Within HSE06 ΔSCF on r2SCAN+rVV10 geometries, a surface Ga atom (bonded to 3 O, and to F of the adsorbate; 0.1 Å below the adsorbate-free surface's top heavy atom; one of 3 alike) beside intact adsorbed MoF6 on adsorbate-free β-Ga2O3(010) (coverage 0.73 × 10¹⁴ cm⁻²) (remark: its lab check passed, but had no case like this; the surface is metastable, as it has a lower form; partly dissociated, with a bond stretched by over 18%; its calibration, in a metal, may not carry over; at best metastable, as a reacted form is lower; a bond of the surface opens) is found to have a Ga 2p3/2 binding energy (referenced to the vacuum level of the adsorbate-free surface, calibrated to one measured line) of 1123.11 eV. Within HSE06 ΔSCF on r2SCAN+rVV10 geometries, a surface Ga atom (bonded to 2 As, and to F of the adsorbate; 0.3 Å below the adsorbate-free surface's top heavy atom) beside reacted NF3 (split into FN (on As and Ga) and 2 × F (on Ga)) on GaAs(110) (clean surface) (coverage 0.74 × 10¹⁴ cm⁻²) (remark: its lab check passed, but had no case like this; its calibration, in a metal, may not carry over; other products may be lower) is found to have a Ga 2p3/2 binding energy (referenced to the vacuum level of the adsorbate-free surface, calibrated to one measured line) of 1122.31 eV. A surface Ga atom (bonded to 4 N, and to Ga of the adsorbate; 1.1 Å below the adsorbate-free surface's top heavy atom) beside reacted GaMe3 (split into CH3Ga (on Ga and N) and 2 × CH3 (on Ga)) on GaN(10-10) (clean surface) (coverage 1.01 × 10¹⁴ cm⁻²) was studied in r2SCAN ΔSCF on r2SCAN+rVV10 geometries (remark: its lab check passed, but had no case like this; its calibration, in a metal, may not carry over; other products may be lower), where its Ga 2p3/2 binding energy (referenced to the vacuum level of the adsorbate-free surface, calibrated to one measured line) equals 1121.71 eV.